Calculated properties

MACE-MPA-0 (machine-learned potential) predicts that GaAlNi3Ta (space group Pmma, orthorhombic) has a bulk modulus of 177 GPa.